Simulation summary

Within SCAN, substitutional Sb (site 1 of 2) in 4H-Ge in P63/mmc (1 in 32) (remark: doubtful) is found to have a substitution energy of 0.70 eV.

Si substituting for B in calcite-type GaBO3 (1 in 8) was studied in r2SCAN, where its substitution energy equals 3.26 eV.

Sb substituting for Si (site 2 of 3) in V2Si3C5 in P3m1 (1 in 12) was studied in PET-OMat-S (machine-learned potential), where its substitution energy equals 3.18 eV.

Sb substituting for As (site 2 of 3) in Ga4AlP2As3 in Cm (1 in 9) was studied in r2SCAN+D3(BJ) (remark: doubtful: it includes the strain energy of another functional's geometry), where its substitution energy equals 0.76 eV.

Se substituting for Sb in Ga4P2AsSb in P3m1 (1 in 4) was studied in MACE-MPA-0+D3(BJ) (machine-learned potential), where its substitution energy equals -0.93 eV.

O substituting for N (next to 6 Y) in Y3AlN4 in R-3m (1 in 16) was studied in PBEsol, where its substitution energy equals -3.21 eV.

Zn substituting for Mg in Mg2VBr6 in P-31m (1 in 6) was studied in PBEsol, where its substitution energy equals 2.10 eV.

In substituting for Si in Ge3Si3N8 in R3 (1 in 6) was studied in PBE+D3(BJ) (remark: doubtful: it includes the strain energy of another functional's geometry), where its substitution energy equals 4.16 eV.

Al substituting for Si (site 1 of 2) in Ge3SiC in R3m (1 in 8) was studied in SevenNet-l3i5 (machine-learned potential), where its substitution energy equals -0.12 eV.

Sn substituting for In (site 1 of 2) in γ-InSe in R3m (1 in 14) was studied in PBE+D3(BJ), where its substitution energy equals 1.06 eV.

Ta substituting for Mo in W2MoS6 in P1 (1 in 4) was studied in r2SCAN+rVV10 (remark: doubtful: it includes the strain energy of another functional's geometry), where its substitution energy equals -0.69 eV.

Within r2SCAN, Hf substituting for Sc in C15 ScAl2 (1 in 8) is found to have a substitution energy of 0.11 eV.

Within SevenNet-0 (machine-learned potential), S substituting for P in In3PAs2 in P3m1 (1 in 4) is found to have a substitution energy of -0.47 eV.

C substituting for B (site 1 of 2) in Rh6B2Sn5 in P-62m (1 in 4) was studied in SevenNet-0 (machine-learned potential), where its substitution energy equals 2.24 eV.

Within MACE-MPA-0 (machine-learned potential), P substituting for S (site 1 of 4) in TaMo3S8 in Pmm2 (1 in 16) (remark: doubtful: it includes the strain energy of another functional's geometry) is found to have a substitution energy of 1.54 eV.

Within optB86b-vdW, P substituting for Si (site 2 of 2) in SnGe5Si2 in P3m1 (1 in 8) (remark: doubtful: it includes the strain energy of another functional's geometry) is found to have a substitution energy of 0.34 eV.

Pb substituting for Ga (next to 2 P and 2 Sb) in Ga2AlP2Sb in Imm2 (under -2.25% of biaxial strain in the (001) plane ({001} on the underlying tetragonal axes), 1 in 10) was studied in LDA (remark: doubtful: it includes the strain energy of another functional's geometry), where its substitution energy equals 1.86 eV.

Cl substituting for Se (site 1 of 3) in Mo2SSe3 in Pmn21 (1 in 12) was studied in PBE+D3(BJ), where its substitution energy equals 0.68 eV.

Within r2SCAN, Se substituting for Sb (next to 2 Ga and 2 In) in InGaSb2 in P1 (1 in 18) (remark: doubtful: it includes the strain energy of another functional's geometry) is found to have a substitution energy of -0.28 eV.

Within PBEsol, F substituting for O in Ti2CO in R-3m (1 in 7) is found to have a substitution energy of 1.51 eV.

Cd substituting for Al in Ga2AlAsSb2 in P3m1 (1 in 4) was studied in vdW-DF (remark: doubtful: it includes the strain energy of another functional's geometry), where its substitution energy equals 1.23 eV.

Within PBE, Al substituting for Si (site 6 of 7) in Si7Ge6Sn in Cm (1 in 21) is found to have a substitution energy of 0.09 eV.

Mo substituting for Ti in TiN in I4/mmm (under +2.25% of biaxial strain in the (001) plane, 1 in 16) was studied in PBE, where its substitution energy equals 2.95 eV.

Pb substituting for Ag in AgAuF4 in Fmmm (1 in 4) was studied in LDA (remark: doubtful), where its substitution energy equals -3.18 eV.